r²SCAN run on silicon, C(i)–C(i) pair, charge -1, C2h symmetry, local vibrational mode: the highest of 5, shared by the defect's C and C finished: fractional contribution to the mode's kinetic energy from the defect carbon atom whose nearest silicon neighbour is closer = 0.65, E_kin(atom)/E_kin(mode) for the defect C farther from its nearest Si = 0.23, fractional contribution to the mode kinetic energy from a Si neighbour 1.76 Å away from the C of the defect = 0.06, fractional contribution to the mode kinetic energy from a Si neighbour 1.79 Å away from the C of the defect = 0.02, angle of the motion from a ⟨111⟩ direction (for the defect's C with the shorter distance to its nearest Si) = 15 degrees
r²SCAN run on 4H-SiC [P63mc], interstitial C next to interstitial O, 4H polytype, charge +2, Cs symmetry, local vibrational mode: the 2nd highest of 6 found about its light atoms (remark: further local modes may be missing) finished: kinetic energy distribution (KED) fraction for the C atom in the defect = 0.46, modal kinetic energy fraction (one C at 1.43 Å from the defect C) = 0.41, kinetic energy distribution (KED) fraction for the O atom in the defect = 0.04, fractional contribution to the mode kinetic energy from a Si neighbour 1.74 Å away from the O of the defect = 0.04, modal kinetic energy fraction (one C at 1.39 Å from the defect C) = 0.02, angle of the mode eigenvector to the crystallographic c axis at the defect's carbon atom = 77 degrees